Computed values

Within HSE06 on r2SCAN geometries, a Zn atom (bonded to 4 O; 3.56 Å from the defect) at two interstitial H from a split H2 (charge 0; as one H on metal and a hydroxyl; the metals nearest to either H are Zn at 1.6 Å, Zn at 2.3 Å, Zn at 2.4 Å, Zn at 2.4 Å and Zn at 2.6 Å) in amorphous In-Zn oxide (In:Zn = 1:3) (remark: such values missed their lab check; a learned potential made the glass) is found to have a ⁶⁷Zn NQCC (C_Q) of -15.2 MHz.
A Zn atom (with a share of the trapped electrons; neighbours O at 1.92, 1.99 and 2.26 Å; nearest metal Zn at 2.49 Å; 3.47 Å from the defect) at interstitial H (charge -1; as a hydroxyl; nearest metals Zn at 2.4 Å, Zn at 2.4 Å, Zn at 2.5 Å, Ga at 2.6 Å and Zn at 2.8 Å) in amorphous gallium zinc oxide with an atomic Ga:Zn ratio of 1:5 was studied in HSE06 on r2SCAN geometries (remark: such values missed their lab check; a learned potential made the glass; metals trap two of the electrons, and in HSE06 such forms are almost never as stable as charge +1), where its ⁶⁷Zn NQCC (C_Q) equals 33.0 MHz and its EFG tensor asymmetry equals 0.36.
Within HSE06 on r2SCAN geometries, a Zn atom (bonded to 4 O at 1.94 to 2.13 Å) in amorphous Ga-Zn oxide (Ga:Zn = 1:2) (defect-free, quenched sample 7) (remark: such values missed their lab check; a learned potential made the glass) is found to have a ⁶⁷Zn NQCC (C_Q) of 33.1 MHz.
A Zn atom (bonded to 4 O; 2.41 Å from the defect) at interstitial H (charge +1; as a hydroxyl; nearest metals Zn at 2.2 Å, Zn at 2.4 Å, Ga at 2.4 Å, In at 2.7 Å and Zn at 2.8 Å) in amorphous multicomponent oxide with In, Ga and Zn cations in a mole ratio of 1:3:6 was studied in r2SCAN (remark: such values missed their lab check; a learned potential made the glass), where its ⁶⁷Zn NQCC (C_Q) equals -15.7 MHz and its EFG tensor asymmetry equals 0.69.
A Zn atom (bonded to 3 O; to 4 O without the defect; 3.77 Å from the defect) at an O vacancy with one H 2.7 Å away (charge -1; as H on metal; the missing O was bonded to 1 In, 1 Ga and 1 Zn; the metals nearest to the vacant site are Zn at 1.8 Å, In at 1.8 Å, In at 2.8 Å, In at 2.9 Å and Ga at 3.1 Å) in amorphous multicomponent oxide with In, Ga and Zn cations in a mole ratio of 4:2:3 was studied in HSE06 on r2SCAN geometries (remark: such values missed their lab check; a learned potential made the glass; metals trap two of the electrons, and in HSE06 such forms are almost never as stable as charge +1), where its ⁶⁷Zn NQCC (C_Q) equals 47.9 MHz.
A Zn atom (bonded to 5 O at 1.90 to 2.37 Å) in amorphous multicomponent oxide with In, Ga and Zn cations in a mole ratio of 2:3:1 (non-defective cell, melt-quench realization 3) was studied in HSE06 on r2SCAN geometries (remark: such values missed their lab check; a learned potential made the glass), where its ⁶⁷Zn NQCC (C_Q) equals -24.2 MHz.
A Zn atom (bonded to 5 O; 3.87 Å from the defect) at an O vacancy holding two H (charge 0; as two H on metals; the missing O was bonded to 2 In and 2 Zn; nearest metals In at 2.0 Å, Zn at 2.1 Å, Zn at 2.2 Å, In at 2.9 Å and Ga at 3.1 Å) in amorphous multicomponent oxide with In, Ga and Zn cations in a mole ratio of 1:1:4 was studied in r2SCAN (remark: such values missed their lab check; a learned potential made the glass; the sign means little, as η is near 1), where its ⁶⁷Zn NQCC (C_Q) equals -28.6 MHz and its EFG tensor asymmetry equals 0.97.
Within r2SCAN, a Zn atom (bonded to 4 O; 3.40 Å from the defect) at interstitial H (charge -1; as a hydroxyl; nearest metals Zn at 2.2 Å, In at 2.5 Å, Zn at 2.5 Å, Zn at 2.6 Å and Zn at 2.7 Å) in amorphous In-Zn oxide (In:Zn = 1:2) (remark: such values missed their lab check; a learned potential made the glass; it may ionize in a larger cell; metals trap two of the electrons, and in HSE06 such forms are almost never as stable as charge +1; includes a lasting rearrangement of the glass) is found to have a ⁶⁷Zn NQCC (C_Q) of 40.4 MHz and an EFG tensor asymmetry of 0.74.
A Zn atom (bonded to 4 O at 1.92 to 2.04 Å) in amorphous indium zinc oxide with an atomic In:Zn ratio of 1:5 (non-defective cell, melt-quench realization 4) was studied in r2SCAN (remark: such values missed their lab check; a learned potential made the glass), where its ⁶⁷Zn NQCC (C_Q) equals 23.0 MHz and its EFG tensor asymmetry equals 0.35.
Within r2SCAN, a Zn atom (bonded to 4 O at 1.91 to 2.11 Å) in amorphous Ga-Zn oxide (Ga:Zn = 1:1) (defect-free, quenched sample 6) (remark: such values missed their lab check; a learned potential made the glass) is found to have a ⁶⁷Zn NQCC (C_Q) of -15.3 MHz and an EFG tensor asymmetry of 0.52.
Within LAK on r2SCAN geometries, a Zn atom (bonded to 4 O; 3.24 Å from the defect) at interstitial H (charge -1; as a hydroxyl; nearest metals Ga at 2.5 Å, Ga at 2.8 Å, Ga at 2.8 Å, Ga at 2.8 Å and Zn at 3.2 Å) in amorphous gallium zinc oxide with an atomic Ga:Zn ratio of 5:1 (remark: such values missed their lab check; a learned potential made the glass; metals trap two of the electrons) is found to have a ⁶⁷Zn NQCC (C_Q) of 25.3 MHz.
A Zn atom (bonded to 4 O at 1.95 to 2.13 Å) in amorphous multicomponent oxide with In, Ga and Zn cations in a mole ratio of 3:2:1 (non-defective cell, melt-quench realization 8) was studied in r2SCAN (remark: such values missed their lab check; a learned potential made the glass), where its ⁶⁷Zn NQCC (C_Q) equals 27.1 MHz and its EFG tensor asymmetry equals 0.40.
Within HSE06 on r2SCAN geometries, a Zn atom (bonded to 4 O; 3.24 Å from the defect) at interstitial H (charge +1; as a hydroxyl; nearest metals Zn at 2.4 Å, In at 2.5 Å, Zn at 2.7 Å, In at 2.8 Å and Ga at 2.8 Å) in amorphous In-Ga-Zn oxide (In:Ga:Zn = 3:1:2) (remark: such values missed their lab check; a learned potential made the glass) is found to have a ⁶⁷Zn NQCC (C_Q) of -26.0 MHz.
Within HSE06 on r2SCAN geometries, a Zn atom (bonded to 5 O at 1.96 to 2.15 Å) in amorphous indium zinc oxide with an atomic In:Zn ratio of 5:1 (non-defective cell, melt-quench realization 6) (remark: such values missed their lab check; a learned potential made the glass; the sign means little, as η is near 1) is found to have a ⁶⁷Zn NQCC (C_Q) of 10.1 MHz.
A Zn atom (bonded to 4 O and 1 H; to 4 O without the defect; 1.72 Å from the defect) at interstitial H (charge -1; as H on metal; nearest metals Zn at 1.7 Å, Zn at 1.7 Å, Ga at 2.6 Å, Ga at 3.0 Å and Zn at 3.6 Å) in amorphous multicomponent oxide with In, Ga and Zn cations in a mole ratio of 1:3:2 was studied in LAK on r2SCAN geometries (remark: such values missed their lab check; a learned potential made the glass; usually not the lowest form at this charge), where its ⁶⁷Zn NQCC (C_Q) equals 30.5 MHz.
Within HSE06 on r2SCAN geometries, a Zn atom (bonded to 4 O; 2.20 Å from the defect) at an O vacancy holding one H (charge -1; as H on metal; the missing O was bonded to 3 In and 1 Zn; nearest metals In at 2.0 Å, Zn at 2.2 Å, In at 2.3 Å, In at 2.3 Å and Ga at 3.0 Å) in amorphous multicomponent oxide with In, Ga and Zn cations in a mole ratio of 3:1:1 (remark: such values missed their lab check; a learned potential made the glass; it may ionize in a larger cell; metals trap two of the electrons, and in HSE06 such forms are almost never as stable as charge +1; includes a lasting rearrangement of the glass) is found to have a ⁶⁷Zn NQCC (C_Q) of -28.5 MHz.